Calculated properties

HISS gives a (010)-oriented monoclinic Ni₃Sb₂As₂ surface [P2₁/c, monoclinic] (t_film = 15.9 Å) a work function Φ of 4.98 eV. PBEsol predicts that a (112̄0)-oriented rhombohedral Nb₂CSb surface [R3̄m, rhombohedral] (t_film = 9.8 Å) has a work function Φ of 4.02 eV.